Computed values

According to DFT-PBEsol, ordered Ga₀.₅Al₀.₅N (space group #31) has a volume per atom of 10.9 Å3/atom.